Relaxed structures from a DFT study of the gas-phase protolysis TiI4 + CH3SH → Ti(CH3S)I3 + HI

They can include metastable forms and fragments. Learned potentials proposed many of the starting structures.

A free molecule (1 C, 3 H, 3 I, 1 S and 1 Ti atoms, singlet), relaxed in ωB97X-D3(BJ):
9
pbc="F F F"
Ti 0.921 -0.203 -0.939
C -1.189 0.179 0.973
H -1.566 -0.605 1.643
H -0.165 0.434 1.295
H -1.8 1.088 1.049
S -1.26 -0.428 -0.74
I 1.616 2.205 -0.667
I 1.316 -0.948 -3.281
I 2.128 -1.722 0.668

The reactants' complex (1 C, 4 H, 4 I, 1 S and 1 Ti atoms, singlet), relaxed in ωB97X-D3(BJ):
11
pbc="F F F"
Ti 0.896 -1.456 0.181
I 2.412 0.317 1.215
I 0.258 -1.156 -2.254
I -0.717 -2.844 1.581
I 2.653 -3.238 -0.118
C -0.697 1.827 -0.235
H 0.221 2.308 0.125
H -0.586 1.567 -1.296
H -1.551 2.497 -0.078
S -0.913 0.343 0.761
H -1.976 -0.165 0.117
